Q: What does HSEsol give for the calcium bismuth oxide Ca4Bi2O in I4/mmm, no. 139?
A: The calculated smallest direct gap is 1.768 eV.